Computed values

EuBrI (space group Pnma), point defect S_Br, substitution level 1/8 by r2SCAN -> substitution energy 0.84 eV